Computed values

* CaY2InC (P4/mmm, no. 123): SevenNet-0 (machine-learned potential) formation energy -0.42 eV/atom